Mg5IrPd4 (space group P4/mmm) by PET-OMAD-S (machine-learned potential) => enthalpy of formation -0.61 eV/atom
ordered W₀.₅Mo₀.₅STe (space group P2/m) by PET-OMAD-S+D3(BJ) (machine-learned potential) => enthalpy of formation -0.54 eV/atom
In2Ga2S3Se (space group Cm) by SevenNet-0+D3(BJ) (machine-learned potential) => enthalpy of formation -0.62 eV/atom
Co₂HfSc₂Zr₂ (space group P1) by HSE (remark: doubtful: it includes the strain energy of another functional's geometry) => enthalpy of formation -0.05 eV/atom
Au₂CuSn (space group R3m) by DFT-LDA => enthalpy of formation -0.04 eV/atom
ordered ZrTe₀.₇₅Se₀.₂₅ (space group Pm) by mBEEF => enthalpy of formation -1.03 eV/atom
BaKMo₆Te₆ (space group P6̄) by GGA-PBEsol => enthalpy of formation -0.56 eV/atom
SbSe (space group C2/m) by HSE06+D3(BJ) (remark: doubtful: it includes the strain energy of another functional's geometry) => enthalpy of formation -0.12 eV/atom